{"formula": "the aqueous oxidation of the Si-Si bond of Si(OH)3-SiH3 (a cluster model of silicon) by H2O2 with HCl", "case": "3 further explicit waters, etchant at 1 mol/L, its parts already together, multistep oxidation", "xc": "r²SCAN-D4/SMD//B3LYP-D4", "remark": "this method missed its lab check", "Gibbs energy barrier at 25 °C (largest rise from the reactants or any minimum reached first) [kJ/mol]": 58.2, "log10 of the Eyring rate per bond in s⁻¹ (25 °C, 1 mol/L of preassociated etchant)": 2.6}